Calculated properties

B2GP-PLYP-D3(BJ)//ωB97X-D3(BJ) run on the gas-phase ion-pair formation e⁻ + RuEt → Ru⁻ + C2H5⁺ + e⁻ (remark: not checked against measurements; a species has a lower, rearranged form; an atom's spin-orbit lowering may be too small) finished: thermochemical threshold energy at 0 K = 9.32 eV
r²SCAN-D4//ωB97X-D3(BJ) run on gas-phase ion-pair formation e⁻ + InH2(hmds) → InH(hmds)⁺ + H⁻ + e⁻, hmds: bis(trimethylsilyl)amido (remark: not checked against measurements) finished: thermochemical threshold energy at 0 K = 8.09 eV
PBE0-D3(BJ)//ωB97X-D3(BJ) run on the gas-phase ion-pair formation e⁻ + Ta(OEt)5 → Ta(OEt)4⁺ + OEt⁻ + e⁻ (remark: not checked against measurements) finished: thermochemical threshold energy at 0 K = 7.06 eV
ωB97M-V//ωB97X-D3(BJ) run on the gas-phase dissociative electron attachment e⁻ + AlH3(py) → AlH2(py)⁻ + H, py: pyridine (remark: not checked against measurements; a ground state's spin is unsure; spin-contaminated) finished: thermochemical threshold energy at 0 K = 2.89 eV
CCSD(T)//ωB97X-D3(BJ) run on gas-phase dissociative electron attachment e⁻ + MoMeCl2 → MoMeCl + Cl⁻ (remark: not checked against measurements) finished: thermochemical threshold energy at 0 K = 0.54 eV
PBE0-D3(BJ)//ωB97X-D3(BJ) run on gas-phase ion-pair formation e⁻ + GaMe(OtBu) → GaMe⁺ + OtBu⁻ + e⁻ (remark: not checked against measurements) finished: thermochemical threshold energy at 0 K = 8.40 eV
CCSD(T)//ωB97X-D3(BJ) run on dissociative electron ionisation of an isolated ZrF molecule (products: Zr, F⁺, 2 e⁻) (remark: not checked against measurements; a ground state's spin is unsure; an atom's spin-orbit lowering may be too small) finished: thermochemical threshold energy at 0 K = 23.76 eV
r²SCAN-D4//ωB97X-D3(BJ) run on the gas-phase dissociative ionization e⁻ + SiF3(OSiH3) → SiF2(OSiH3) + F⁺ + 2 e⁻ (remark: not checked against measurements) finished: thermochemical threshold energy at 0 K = 24.40 eV
r²SCAN-D4//ωB97X-D3(BJ) run on gas-phase ion-pair dissociation e⁻ + COCl2 → ClCO⁺ + Cl⁻ + e⁻ (remark: not checked against measurements) finished: thermochemical threshold energy at 0 K = 8.16 eV
r²SCAN-D4//ωB97X-D3(BJ) run on the gas-phase dissociative electron attachment e⁻ + n-C3F7OCH3 → n-C3F7⁻ + OCH3, parent molecule: heptafluoropropyl methyl ether (remark: not checked against measurements) finished: thermochemical threshold energy at 0 K = 2.18 eV
ωB97M-V//ωB97X-D3(BJ) run on the gas-phase ion-pair formation e⁻ + Zn(OtBu) → Zn⁺ + OtBu⁻ + e⁻ (remark: not checked against measurements) finished: thermochemical threshold energy at 0 K = 8.87 eV
PBE0-D3(BJ)//ωB97X-D3(BJ) run on gas-phase dissociative ionization e⁻ + SiBr(NMe2)2 → SiBr(NMe2) + NMe2⁺ + 2 e⁻ (remark: not checked against measurements; a ground state's spin is unsure; the ion is taken intact, though it has a lower isomer) finished: thermochemical threshold energy at 0 K = 10.68 eV
PBE0-D3(BJ)//ωB97X-D3(BJ) run on the gas-phase dissociative electron attachment e⁻ + BH2(OEt) → BH(OEt) + H⁻ (remark: not checked against measurements) finished: thermochemical threshold energy at 0 K = 3.66 eV
ωB97M-V//ωB97X-D3(BJ) run on gas-phase dissociative ionization e⁻ + AlMe3(py) → AlMe3⁺ + pyridine + 2 e⁻, py: pyridine (remark: not checked against measurements) finished: thermochemical threshold energy at 0 K = 9.98 eV
r²SCAN-D4//ωB97X-D3(BJ) run on reaction CBr2I(g) + e⁻ → CBr2⁺(g) + I(g) + 2e⁻ (remark: not checked against measurements) finished: thermochemical threshold energy at 0 K = 10.43 eV
B2GP-PLYP-D3(BJ)//ωB97X-D3(BJ) run on gas-phase dissociative electron attachment e⁻ + nBuNH2 → CH3CH2CH2CHNH2 + H⁻, parent molecule: butylamine (remark: not checked against measurements) finished: thermochemical threshold energy at 0 K = 3.29 eV
B2GP-PLYP-D3(BJ)//ωB97X-D3(BJ) run on gas-phase dipolar dissociation InCl2(OCH2CF3) + e⁻ → InCl2⁻ + OCH2CF3⁺ (rearranged) + e⁻ (remark: not checked against measurements) finished: thermochemical threshold energy at 0 K = 7.61 eV
r²SCAN-D4//ωB97X-D3(BJ) run on reaction SbBr3(g) + e⁻ → SbBr2⁺(g) + Br(g) + 2e⁻ (remark: not checked against measurements) finished: thermochemical threshold energy at 0 K = 10.89 eV
r²SCAN-D4//ωB97X-D3(BJ) run on gas-phase dipolar dissociation e⁻ + P(CF3) → CF3⁺ + P⁻ + e⁻ (remark: not checked against measurements) finished: thermochemical threshold energy at 0 K = 10.91 eV
B2GP-PLYP-D3(BJ)//ωB97X-D3(BJ) run on gas-phase dissociative ionization e⁻ + InCl2(NEtMe) → InCl(NEtMe)⁺ (rearranged) + Cl + 2 e⁻ (remark: not checked against measurements) finished: thermochemical threshold energy at 0 K = 10.58 eV
B2GP-PLYP-D3(BJ)//ωB97X-D3(BJ) run on gas-phase ion-pair formation e⁻ + GaMe(AsH3) → Ga(AsH3)⁺ + CH3⁻ + e⁻ (remark: not checked against measurements) finished: thermochemical threshold energy at 0 K = 7.96 eV
r²SCAN-D4//ωB97X-D3(BJ) run on the gas-phase dissociative ionization e⁻ + Al(C5Me5)Me2 → Al(C5Me5)Me + CH3⁺ + 2 e⁻ (remark: not checked against measurements) finished: thermochemical threshold energy at 0 K = 13.15 eV
B2GP-PLYP-D3(BJ)//ωB97X-D3(BJ) run on gas-phase dissociative electron attachment e⁻ + GeHMe2Cl → GeHMeCl⁻ + CH3 (remark: not checked against measurements) finished: thermochemical threshold energy at 0 K = 1.31 eV
B2GP-PLYP-D3(BJ)//ωB97X-D3(BJ) run on gas-phase dissociative electron attachment e⁻ + Zr(OtBu) → Zr + OtBu⁻ (remark: not checked against measurements; spin-contaminated; an atom's spin-orbit lowering may be too small) finished: thermochemical threshold energy at 0 K = 3.18 eV